## reaction Al(C2H5)2(Cp)* → Al(C2H5)(Cp)* + C2H5* on Al/Co-terminated CoAl(110)
optB88-vdW//rev-vdW-DF2 results
remark: this method puts whole depositions too far uphill
surface reaction energy ΔE, each adsorbate in its own cell: -0.26 eV

## the reaction SiH3Cl* → SiH3* + Cl* on Si-terminated TaSi2(10-12)
rev-vdW-DF2 results
remark: not checked against measurements
surface reaction energy ΔE, each adsorbate in its own cell: -0.52 eV

## reaction EtCpH* → (EtCp)* + H* on Ni/Si-terminated NiSi(010) (axes b < a < c), EtCpH: 1-ethylcyclopentadiene
r2SCAN+rVV10//rev-vdW-DF2 results
remark: not checked against measurements
surface reaction energy ΔE, each adsorbate in its own cell: -0.05 eV

## reaction C6H6* → cyclo[CCHCHCHCHCH]* + H* on Al-terminated γ-TiAl(110)
optB88-vdW//rev-vdW-DF2 results
remark: not checked against measurements
surface reaction energy ΔE, each adsorbate in its own cell: 0.23 eV